formula	case	method	remark	result
Si(111)–OH (one Si–OH bond on each surface Si)	Cl atom (in ClMoO2; bonded to Mo) of the adsorbed product of the step O-H* + MoO2Cl2 → O-MoO2Cl* + HCl, 0.87 nm⁻² coverage	r2SCAN on r2SCAN+rVV10 geometries	an idealized termination; the product may have lower forms	ground-state QTAIM charge of Cl -0.48 e
single K atom on free-standing monolayer 1H-MoS2 with a V_MoS3 vacancy complex (one Mo and three neighbouring S, cut from the upper face)	-	rev-vdW-DF2 on r2SCAN+rVV10 geometries	not checked against measurements	ΔE‡ for downward passage through the sheet, relative to the landing site on the upper face 3.40 eV; penetration barrier from below, relative to the landing site 3.41 eV